{"formula": "third intermediate in the aqueous cleavage of the Ge-N bond of GeF3-NH2 (a cluster model of the oxidised surface of a nitride of Ge) by acid hydrolysis with H3O⁺", "case": "3 further explicit waters, etchant at 1 mol/L, associative path; at this point: adduct", "xc": "ωB97M-V/SMD//B3LYP-D4", "Ge-N Wiberg bond order (bond to the leaving group)": 0.52, "intrinsic atomic orbital charge on the central Ge [e]": 1.84, "intrinsic atomic orbital charge on the leaving N [e]": -0.74}